DFT results

Compound & System & Theory & Remark & Result \\
\hline
Si(100)-(2×1) surface with every surface dimer terminated by one F per atom & etch step (*Ge)2(*GeF)SiF + HF(g) → (*Ge)2SiF2 + *GeHF (HF breaking the Si-Ge dimer bond; Ge in place of three of the site's Si neighbours), periodic surface cell, 1.18 nm² in area & rev-vdW-DF2//r2SCAN+rVV10 & r2SCAN+rVV10 missed its lab check on barriers & intrinsic activation energy (relative to the adsorbed reactant) 1.26 eV; ETS relative to the separated reactants 0.88 eV; reverse barrier 2.32 eV \\
α-cristobalite SiO2(101) with 4.9 single Si-OH groups per nm² & reaction O-SiCl3* + H2O → O-SiCl2(OH)* + HCl (co-reactant's ligand exchange; following O-H* + SiCl4 → O-SiCl3* + HCl; the grafted Si is bonded to one O of the surface), slab model with a 1.63 nm² lateral cell & RPBE//r2SCAN+rVV10 & r2SCAN+rVV10 missed its lab check on barriers; a higher saddle may lie on the way & activation barrier from the adsorbed state 1.15 eV; TS energy vs. separated reactants 0.76 eV; Eb,rev referenced to the adsorbed products 1.09 eV \\
H-terminated Si0.5Ge0.5(001)-(2×1), pseudomorphically strained to Si (−2.0%) & reaction H* + H* → H2(g) (recombinative desorption) at the two atoms of one dimer (Si-H and Ge-H), slab model with a 2.36 nm² lateral cell & r2SCAN+rVV10 & this method missed its lab check on barriers; a higher saddle may lie on the way; one random arrangement of the alloy; other bonds change too; the surface rearranged as it relaxed & Ea 2.24 eV; Eb,rev referenced to the adsorbed products 0.52 eV \\
amorphous Si3N4 slab bearing 4.3 NH2 and 4.3 NH per square nanometer of surface & etch step (*N)3SiF + HF(g) + H2O(g) → (*N)2SiF2 + *NH + H2O(g) (HF breaking the Si-N back bond, with H2O as the proton's relay), Si center, neighbors before reaction F (1.61 Å), N (1.74 Å), N (1.74 Å) and N (1.75 Å), scission of the 1.74 Å bond, 1.16 nm² cell & HSE06-D3(BJ)//r2SCAN+rVV10 & r2SCAN+rVV10 missed its lab check on barriers; a lower path may exist; its edge-sharing tetrahedra may be unusually reactive; one patch of a glass that a learned potential made; one site of one small amorphous model; the surface is metastable, as it has a lower form & energy barrier from the adsorbed reactants to the transition state 2.03 eV; ETS (relative to separated reactants) 0.82 eV; reverse activation barrier with respect to the adsorbed final state 2.53 eV \\
clean Si(001)-(2×1) with a subsurface Sn atom under the reaction site & reaction SiH3CH3(g) → SiH2CH3* + H* (dissociative adsorption) at the two atoms of one dimer (bare Si and bare Si), slab model with a 2.36 nm² lateral cell & r2SCAN+rVV10 & this method missed its lab check on barriers & activation barrier from the adsorbed state 0.28 eV; TS energy vs. separated reactants -0.32 eV; reverse barrier 2.02 eV; ΔE‡_overall, largest rise from any state to a subsequent one 0.28 eV \\